LaRhIn [P-62m], (10-10) surface, 13.1 Å film / r²SCAN / mean nearest-neighbour (NN) spacing: 2.857 Å / distance between the top and bottom atomic planes of the slab: 11.71 Å / separation of the closest pair of atoms: 2.744 Å
(100) Ga2BAs3 surface [I-4m2], 7.5 Å slab / r2SCAN+D3(BJ) / electron affinity: 4.48 eV
Ti3CN2 [P21/m], Cl substituting for C, 1 in 4 / r2SCAN+D3(BJ)-ATM+SOC / N(E) within ~0.4 eV of E_F: 0.366 states/eV per atom
stannite-type Cu2HgGeS4, Pd_Cu center, 1/8 substitution / r2SCAN0 / calculated maximum bandgap in the neighbourhood of the Fermi energy: 0.384 eV / calculated occupied-unoccupied gap: 0.000 eV; vs observed: undoped Cu2HgGeS4 (high-temperature orthorhombic, Pmn21): band gap = 1.6 eV
(100) Ag2CuSnSe4 surface [I-42m], 5.7 Å slab / r2SCAN+D3(BJ) / N(E) within ~0.2 eV of E_F: 0.463 states/eV per atom
ordered Sr0.5Ca0.5Al2O4 [Imm2], N_O center (site 1 of 3), 1/24 substitution / HSE / calculated occupied-unoccupied gap: 3.133 eV / total magnetic moment per cell: 1 μ_B / maximum spin magnetic moment on a single atom: 0.554 μ_B
Mn3Co4Ga [I4/mmm] / GAM / N(E) within ~0.4 eV of E_F: 1.122 states/eV per atom / spin polarization near E_F: -25.57 % / maximum spin magnetic moment on a single atom: 3.243 μ_B
Ti5Ge2Si [Fmmm], Ge_Ti (q = 0) center (14-fold site), supercell of 32 atoms / HSE / N(E) within ~0.4 eV of E_F: 0.625 states/eV per atom